Compound & Space group & System & measured & Method & Calculated band gap [eV] \\
\hline
intermetallic TaV$_{2}$Ru & F$\bar{4}$3m & - & - & HSEsol & 0.0 \\
Li2ZnSiS4 & I-42m & - & Li2ZnSiS4 (orthorhombic): band gap = 3.9 eV & DFT-HSE06 & 3.9 \\
magnesium cadmium zinc oxide (MgCd$_{2}$ZnO$_{4}$) & Amm2 & - & - & DFT (LDA) & 0.4 \\
cesium silver rhodium chloride (Cs$_{2}$AgRhCl$_{6}$) & P$\bar{3}$m1 & - & - & GLLB-SC & 2.8 \\
LaLu3O6 & Pmn21 & - & - & DFT-r2SCAN & 2.9 \\
HgSc2Se2Te2 & C2 & -1.5% biaxial strain in the (001) plane & - & DFT-HSE06 & 1.7 \\
TiWCN & Pmn21 & - & - & DFT-HSE06 & 0.0 \\
rock-salt VC & Fm-3m & - & band gap = 0 eV (NaCl type, a metal, no gap) & PBEsol+DMFT & 0.0 \\